Simulation summary

C15 LuRh2 [Fd-3m], Pt substituting for Rh, 1 in 16 by r2SCAN => substitution energy -0.6 eV
TiPdZnAl [F$\bar{4}$3m, no. 216] by PBEsol => elastic constant C44 88.17 GPa, Poisson's ratio (Hill average) 0.373
BaAu$_2$Ga$_2$ [I4/mmm, no. 139], (100) slab, 4.5 Å slab by WC => density of states within about 0.2 eV of the Fermi level 0.731 states/eV per atom
ScCu$_4$In [F$\bar{4}$3m, no. 216], substitutional silver impurity at the copper site, 1 of 16 replaced by r2SCAN => substitution energy 0.5 eV
Zr$_2$CoZn [P4/mmm, no. 123] by PBEsol+DMFT => largest lasting moment of a d shell in the paramagnet 0.633 μB, largest instantaneous moment of a d shell 1.551 μB
NiSn$_2$ [Fm$\bar{3}$m, no. 225], neutral tin-on-nickel antisite defect, Sn-rich environment, 24 atoms per supercell by HSE06 (remark: doubtful: it includes the strain energy of another functional's geometry) => formation energy 2.5 eV
ordered Hf$_{0.5}$Zr$_{0.5}$SSe [Cm, no. 8], sheet, 3-layer slab by HSE06+D3 => cleavage energy 0.2 J/m2
Ti$_4$TaRu [C2/m, no. 12], (010) slab, 4.5 Å slab by r2SCAN => density of states within about 0.2 eV of the Fermi level 1.473 states/eV per atom
FeRh$_2$Al$_8$ [Immm, no. 71], (001) slab, 5.3 Å slab by HSE06 (remark: not the ground state) => density of states within about 0.2 eV of the Fermi level 0.317 states/eV per atom, largest spin moment on one atom 2.357 μB
Ag$_2$HgGeSSe$_3$ [Cm, no. 8], substitutional bismuth impurity at the germanium site, 1 of 4 replaced by HSE06 (remark: doubtful: it includes the strain energy of another functional's geometry) => substitution energy 1.3 eV
V2AlC MAX phase [P63/mmc] by LDA => density of states within about 0.4 eV of the Fermi level 0.557 states/eV per atom
WAl [P4/nmm, no. 129], (101) slab, 11.3 Å slab by PBEsol => surface energy 3.0 J/m2
Ca$_4$Pt$_3$ [R$\bar{3}$m, no. 166], (10$\bar{1}$1) slab, 4.1 Å slab by r2SCAN => work function 2.2 eV
Ru4IrNiAl6 [P4mm] by r2SCAN => lattice constant a 2.979 Å, lattice constant c 17.65 Å
NiBi [Cmcm, no. 63], (100) slab, 5.5 Å slab by HSE06 (remark: doubtful) => density of states within about 0.2 eV of the Fermi level 0.303 states/eV per atom
1T-TiSe2 [P-3m1], Mg substituting for Ti, 1 in 9 by r²SCAN+D3(BJ) => density of states within about 0.4 eV of the Fermi level 0.260 states/eV per atom
Sr$_2$Mg$_3$GaSn$_4$ [P$\bar{4}$m2, no. 115] by LDA => density of states within about 0.4 eV of the Fermi level 0.311 states/eV per atom
LaIrAl3 [I4mm], (100) surface, 4.3 Å film by r2SCAN => work function 3.0 eV
Cd$_5$ZnS$_4$Se$_2$ [Pmm2, no. 25] by PET-OMat-S (machine-learned potential) => bulk modulus 52 GPa
Hg2ZnTe3 [Cc] by HSE06 => computed band gap 0.6 eV
ordered Cd$_{0.2}$Hg$_{0.8}$S$_{0.2}$Se$_{0.8}$ [Imm2, no. 44] by Stillinger-Weber (force field) (remark: without LO-TO splitting) => highest zone-center phonon 336 cm-1
YAu$_2$In [P6$_3$/mmc, no. 194], (11$\bar{2}$0) slab, 9.4 Å slab by LDA => work function 4.1 eV
Ni$_2$Pd$_2$Cu [Cmcm, no. 63] by EAM (force field) => bulk modulus 141 GPa
ordered GaSe$_{0.5}$S$_{0.5}$ [Imm2, no. 44], sheet, 2-layer slab by rev-vdW-DF2 => electron effective mass 0.17 m_e